First-principles data

| Compound | Symmetry | Case | Functional | Result |
|---|---|---|---|---|
| layered hexagonal aluminum nitride | - | biaxially strained by -0.75% in the (101̄0) plane | GGA-PBE | E(ε) − E(0) 1.078 meV/atom; average in-plane normal stress (+ tensile, − compressive) -2.329 GPa |
| Ti₃V₂N₅ | R3̄m | +3% strain along the [0001] axis, no transverse cell relaxation | GFN1-xTB (tight binding) | E(ε) − E(0) 8.090 meV/atom; uniaxial stress (tension positive) 8.313 GPa |
| W₇Mo | C2/m | biaxially strained by +1.5% in the (001) plane | GFN1-xTB (tight binding) | E(ε) − E(0) 10.59 meV/atom; average in-plane normal stress (+ tensile, − compressive) 6.241 GPa |
| Pb₂CdSn₃Te₆ | P4/mmm | +1% uniaxial deformation along [110] | GGA-PBE | E(ε) − E(0) 1.027 meV/atom; uniaxial stress (tension positive) 0.963 GPa |
| SnBiInTe₄ | - | nanosheet, +0.75% equibiaxial in-plane strain | MACE-MPA-0 (machine-learned potential) | E(ε) − E(0) 0.687 meV/atom; mean in-plane stress (σxx + σyy)/2 (negative in compression) 0.602 N/m |
| Ga4PAs3 | Amm2 | +3.6% uniaxial strain along [100] | GFN1-xTB (tight binding) | E(ε) − E(0) 7.214 meV/atom; uniaxial stress (tension positive) 2.677 GPa |
| Hf₃SiO₈ | C2/m | biaxially strained by +2% in the (010) plane | MACE-MPA-0 (machine-learned potential) | E(ε) − E(0) 9.129 meV/atom; average in-plane normal stress (+ tensile, − compressive) 6.216 GPa |
| HfSiC₂ | R3m | +3.38% shear, axes [112̄0] and [11̄00] | DFT-LDA | E(ε) − E(0) 4.586 meV/atom; τ 3.409 GPa |